Computed values

An O atom (neighbours Ga at 1.96 Å (which has 5 O), Zn at 2.00 Å (4 O), In at 2.03 Å (5 O)) in low-density a-InGaZnO4 (ρ = 5.24 g/cm³) (defect-free, melt-quenched sample 2, broadened by 1 eV, energy scale aligned to the experimental peak of ZnO) was studied in LAK with a full core hole on r²SCAN geometries (remark: such values missed their lab check; a learned potential made the glass), where its rising-edge energy at 0.25 Mb in the O K-edge absorption spectrum equals 530.49 eV, its centre of gravity of the oxygen K-edge X-ray absorption spectrum over 528–548 eV equals 538.65 eV, its 1st peak energy in O K-XANES (of 3 peaks) equals 534.2 eV, its O K-edge NEXAFS peak energy (2nd peak out of 3) equals 538.6 eV and its position of the 3rd of 3 oxygen K-edge X-ray absorption peaks equals 540.1 eV.